{"formula": "TlErTe2", "sg": "R-3m", "case": "(10-14) surface", "xc": "band alignment in G0W0 (on r2SCAN's bands)", "remark": "4f levels left out", "G₀W₀ ionisation potential (IP) [eV]": 4.72, "depth of the G0W0 quasiparticle conduction band edge below the vacuum level [eV]": 3.27}
{"formula": "GeSi7", "sg": "P-43m", "case": "interstitial Ni", "xc": "the study of a defect (r2SCAN, against HSE06's band edges)", "energy of formation of the defect with the Fermi energy at the gap centre, in the growth limit that favours it [eV]": 1.85, "interstitial E_f at EF = Eg/2 (elemental chemical potential) [eV]": 0.80}
{"formula": "CoSc₂", "sg": "No. 140", "xc": "PBEsol", "net magnetization [Bohr magnetons per atom]": 0.00}
{"formula": "RbAsCl₄", "sg": "No. 14", "xc": "r2SCAN+rVV10", "formation energy per atom [eV per atom]": -1.36}
{"formula": "InTi₂N MAX phase", "case": "isolated Zr impurity", "xc": "r2SCAN", "Zr solution energy E_sol [eV]": -0.62, "solution energy of Zr at the solubility limit [eV]": 0.31, "Zr impurity relaxation volume Ω_rel [Å³]": 6.5}
{"formula": "Ge₃Te₂Se", "sg": "No. 164", "xc": "r2SCAN", "remark": "no self-trapped carrier was found", "EST (hole) [eV]": 0.00}
{"formula": "Fe3Ni4", "sg": "I4/mmm", "xc": "r2SCAN", "bulk modulus K [GPa]": 195}
{"formula": "Ga₁₅AgSe₄₀", "sg": "No. 1", "xc": "r2SCAN+rVV10", "shear modulus [GPa]": 13, "elastic modulus (E) [GPa]": 32}
{"formula": "Ga₁₁MnSe₃₀", "sg": "No. 1", "case": "(010) face", "xc": "r2SCAN+rVV10", "surface formation energy [J m⁻²]": 0.15}
{"formula": "Co₂₁Mn₂B₆", "sg": "No. 225", "case": "(111) face", "xc": "r2SCAN", "remark": "on the MnB3 side of (111), next to Co and Mn", "dissociative chemisorption energy of H₂ with fragments on neighbouring sites at the r²SCAN level [eV]": -0.65}
{"formula": "VMg₂O₃", "sg": "No. 12", "xc": "HSE06", "largest atom-resolved magnetic moment [μB]": 2.19, "saturation magnetic polarisation Js [T]": 0.00, "E(lowest non-FM order) − E(FM) [meV per magnetic atom]": -212}
{"formula": "Ba3Ag4Sn4", "sg": "Immm", "case": "(121) surface", "xc": "r2SCAN", "workfunction [eV]": 3.33}
{"formula": "ZnCd₃S₄", "sg": "No. 215", "xc": "r2SCAN+rVV10", "bulk modulus K [GPa]": 67}
{"formula": "Co₅Mg₂B₄", "sg": "No. 55", "xc": "r2SCAN", "density [g/cc]": 6.22, "E_hull (compound itself excluded from the hull) [meV per atom]": 31, "cohesive energy [eV per atom]": 4.90, "density of states at the Fermi level [per eV per atom]": 0.26}
{"formula": "quadruple perovskite YCu3Fe4O12", "sg": "Im-3", "xc": "r2SCAN", "density [g/cc]": 5.98, "E_hull (compound itself excluded from the hull) [meV per atom]": 11, "cohesive energy [eV per atom]": 5.01, "density of states at the Fermi level [per eV per atom]": 0.17}
{"formula": "AgCd3InS5", "sg": "P1", "xc": "r2SCAN+rVV10", "net magnetization [Bohr magnetons per atom]": 0.00}
{"formula": "Al7RhW12O48", "sg": "P1", "xc": "r2SCAN", "density [g/cc]": 5.15, "E_hull (compound itself excluded from the hull) [meV per atom]": 21, "cohesive energy [eV per atom]": 6.36}
{"formula": "Ni₄Sc₅Si₆", "sg": "No. 71", "case": "beryllium interstitial defect (Beᵢ)", "xc": "r2SCAN", "binding energy Eb of one inserted Be atom [eV]": -1.41, "V(host + one Be atom) − V(host) [Å³]": 7.3, "Δμ_tot of the cell upon incorporation of a single Be atom [μB]": 0.00}
{"formula": "Mn₂CrB₄", "sg": "No. 71", "xc": "r2SCAN", "elongation of the crystal's equilibrium form": 1.02, "Wulff shape flatness": 1.003, "weighted surface energy of the Wulff shape [J m⁻²]": 2.31, "5 nm particle formation energy [eV per atom]": -0.264}
{"formula": "HfRhSn", "sg": "P-62c", "xc": "r2SCAN", "V/N [Å³/atom]": 18.6}
{"formula": "InMgLiO₃", "sg": "No. 44", "case": "(010) face", "xc": "HSE06, as a correction to r2SCAN+rVV10", "ionization energy (HSE06) [eV]": 6.24, "depth of the HSE06 conduction band minimum below the vacuum level [eV]": 1.97}
{"formula": "CuAu-ordered AlGaAs₂", "xc": "r2SCAN", "formation energy per atom [eV per atom]": -0.54}
{"formula": "Sn3S4", "sg": "C2/m", "case": "neutral Sn vacancy, Sn-rich", "xc": "r2SCAN+rVV10", "energy of formation [eV]": 1.41}
{"formula": "BaY2NiO5", "sg": "Immm", "xc": "r2SCAN", "Wulff shape flatness": 1.01, "weighted surface energy of the Wulff shape [J m⁻²]": 1.15, "5 nm particle formation energy [eV per atom]": -2.929}
{"formula": "La3Pt2Cu", "sg": "Cmcm", "xc": "r2SCAN+rVV10", "density [g/cc]": 9.65, "E_hull (compound itself excluded from the hull) [meV per atom]": 8, "cohesive energy [eV per atom]": 5.72, "density of states at the Fermi level [per eV per atom]": 0.80}
{"formula": "η-Cu₃Ti₃O", "xc": "r2SCAN", "bulk modulus K [GPa]": 168}
{"formula": "Ba2GeSe", "sg": "C2/m", "xc": "r2SCAN", "density [g/cc]": 4.79, "E_hull (compound itself excluded from the hull) [meV per atom]": 181, "cohesive energy [eV per atom]": 3.99, "density of states at the Fermi level [per eV per atom]": 0.49}
{"formula": "InRhCa", "sg": "No. 62", "xc": "r2SCAN+rVV10", "V/N [Å³/atom]": 21.5}
{"formula": "chalcopyrite AgGaSe2", "sg": "I-42d", "lab value": "bulk modulus 65 GPa (chalcopyrite)", "xc": "r2SCAN", "bulk modulus K [GPa]": 58}
{"formula": "Nb₃Ti₅", "sg": "No. 25", "xc": "r2SCAN", "remark": "48% if the elements aren't told apart", "percentage of total facet area from the dominant form in the equilibrium morphology [%]": 18}
{"formula": "CoGd₂Si₂", "sg": "No. 12", "xc": "r2SCAN", "density [g/cc]": 7.38, "E_hull (compound itself excluded from the hull) [meV per atom]": 33, "cohesive energy [eV per atom]": 5.14, "density of states at the Fermi level [per eV per atom]": 0.58}
{"formula": "CoNd₂BaO₅", "sg": "No. 71", "xc": "HSE06", "remark": "4f levels left out", "calculated bandgap [eV]": 3.03}